Ca4 Cu1 Zn1 in P4/mmm by r2SCAN -> average Bader volume of Ca 19.8 Å³, average Bader volume of Cu 44.9 Å³, average Bader volume of Zn 52.2 Å³
Ta5Ga2Ge in I4/mcm by r2SCAN -> average Bader volume of Ta 16.4 Å³, average Bader volume of Ga 15.8 Å³, average Bader volume of Ge 18.8 Å³
Sr2RhIrZn6 in R-3m by r2SCAN -> average Bader volume of Sr 21.0 Å³, average Bader volume of Rh 23.6 Å³, average Bader volume of Ir 28.6 Å³, average Bader volume of Zn 19.8 Å³
Fe2 Ti3 in P4/mmm by r2SCAN -> average Bader volume of Ti 11.5 Å³, average Bader volume of Fe 16.5 Å³
ilmenite-type CuVO$_3$ in R-3 by r2SCAN -> average Bader volume of Cu 9.5 Å³, average Bader volume of V 6.6 Å³, average Bader volume of O 11.1 Å³
Bi2 Co1 Ho6 in P-62m by r2SCAN+rVV10 -> average Bader volume of Ho 21.4 Å³, average Bader volume of Co 31.1 Å³, average Bader volume of Bi 40.5 Å³
Ga3 La1 Pd1 in I4mm by r2SCAN -> average Bader volume of La 22.6 Å³, average Bader volume of Pd 22.3 Å³, average Bader volume of Ga 18.4 Å³
Li4 Ni1 O6 W1 in C2 by r2SCAN+U -> average Bader volume of Li 2.9 Å³, average Bader volume of Ni 8.5 Å³, average Bader volume of W 8.3 Å³, average Bader volume of O 13.1 Å³
Cu8Zn2Ga in C2/m by r2SCAN -> average Bader volume of Cu 12.0 Å³, average Bader volume of Zn 11.9 Å³, average Bader volume of Ga 12.7 Å³
H1 I1 K2 S1 in P2$_1$/m by r2SCAN+rVV10 -> average Bader volume of K 22.5 Å³, average Bader volume of H 7.6 Å³, average Bader volume of S 40.9 Å³, average Bader volume of I 59.0 Å³
Al2 Cu3 Ni3 in Pmmm by r2SCAN -> average Bader volume of Ni 13.8 Å³, average Bader volume of Cu 12.8 Å³, average Bader volume of Al 5.8 Å³
As1 N1 O1 U2 in P3m1 by r2SCAN -> average Bader volume of U 18.6 Å³, average Bader volume of As 26.4 Å³, average Bader volume of O 11.6 Å³, average Bader volume of N 13.8 Å³